First-principles data

Formula	Symmetry	System	Theory	Remark	Result
a 6-atom Pd cluster on θ-TaN(0001), with a full layer of NH in the places of the next N	-	lowest form found, unreacted with the surface	RPBE	the same calculation in r2SCAN+rVV10 missed its lab check; a larger cell may hold a lower, longer shape; this method wrongly makes the bulk metal magnetic; an idealized termination	formation energy per atom with respect to bulk metal 1.41 eV
clean Y2O3(111), bixbyite (D5_3) structure	-	ligand transfer O* + SO2Cl2 → O-SO2Cl* + Cl*, which hands Cl to a top Y atom (originally bonded to 5 O), 1.94 nm² slab cell	rev-vdW-DF2//r2SCAN+rVV10	not checked against measurements	energy of adsorption before the reaction step (negative if bound) -0.88 eV; reaction energy ΔE_r from the isolated reactants to the product -1.90 eV
amorphous Si2N2O with 1.7 NH2, 3.4 OH and 3.4 NH per nm²	-	O atom (in CH3O3S, which has no bond to the surface; bonded to S; accepting an H bond from N, accepting an H bond from O; one of 3 alike) of reacted MeSO3H (split into CH3O3S (with no bond to the surface) and H (on N)), coverage 0.85 per nm²	HSE06 ΔSCF on r2SCAN+rVV10 geometries	its lab check passed, but had no case like this; one small patch, and a learned potential made the glass; the surface is metastable, as it has a lower form; other products may be lower	O 1s core-level binding energy (CLBE, from the surface's pre-adsorption vacuum level, aligned to one measured peak) 536.16 eV; O 1s binding energy shift relative to the substrate peak -0.16 eV
In-Ga-Zn oxide (amorphous, 1:3:6 metal atomic ratio)	-	Zn atom (neighbours O at 1.84, 1.85 and 1.96 Å; nearest metal Zn at 2.96 Å; 2.01 Å from the defect) at an O vacancy (charge +2; the missing O was bonded to 1 Ga and 3 Zn; nearest metals Zn at 2.0 Å, Zn at 2.0 Å, Ga at 2.2 Å, Zn at 2.8 Å and Ga at 3.0 Å)	r2SCAN ΔSCF	not checked against measurements; a learned potential made the glass; includes a lasting rearrangement of the glass; without the cell's charged background, about 0.2 eV higher per unit of positive charge	Zn 2p core-level binding energy shift relative to the Zn average in the defect-free film 1.06 eV
interstitial O in a stack of amorphous HfO2 and amorphous SiO2 between TiN(001) electrodes with 1.7 more O per nm²	-	9.4 Å from the electrode's outer plane at interface 1 (with the amorphous HfO2) and 2.8 Å from the boundary between the oxides, in the amorphous HfO2, 8.6×10¹³ per cm²	HSE06 hybrid DFT	one site in one model; includes another atom's leaving its site; includes a wider rearrangement of the stack; only one void was searched; not checked against measurements	formation energy with E_F at the electrode Fermi level, relative to O2 molecules -6.04 eV
C2H5 loss from surface-bound Zn(C2H5)(acac), Zn(C2H5)(acac)* -> Zn(acac)* + C2H5*, on Co(0001)	-	acac: acetylacetonate	rev-vdW-DF2	-	stretched Zn-C bond length in the TS geometry (bond breaking) 2.13 Å; magnitude of the imaginary frequency at the transition state in the rigid-slab approximation 57 cm^-1; net charge on the adsorbate at the saddle point (Bader partitioning) -0.12 e; ΔZPE‡ (forward) 0.03 eV
aqueous cleavage of the Si-O bond of Si(OSi(OH)3)F2-OSi(OH)3 (a cluster model of SiO2) by acid hydrolysis with H3O⁺	-	microsolvated by 3 extra waters, 1 mol/L etchant, associative route	ωB97M-V/C-PCM//B3LYP-D4	this method missed its lab check; probably too high, as the hydronium must stay beside the bond	Gibbs free energy of the third intermediate (adduct) relative to the separated reactants at 25 °C 75.2 kJ mol⁻¹; ΔG‡ of TS4 (Si–O bond scission) measured from the separated reactants at 25 °C 76.2 kJ mol⁻¹; Gibbs free energy change from the separated reactants to the product complex at 25 °C 59.0 kJ mol⁻¹
α-aluminum oxide	R-3c, No. 167	N_O, total magnetic moment 0 μB for q = +3 and 1 μB for q = +2	DD-r2SCAN	it has rearranged away from the named sites; a lower electronic state was found; such values missed their lab check	vertical photoluminescence energy for electron capture at charge +3 2.71 eV; vertical hole photoionization energy of the defect in charge state +3 7.44 eV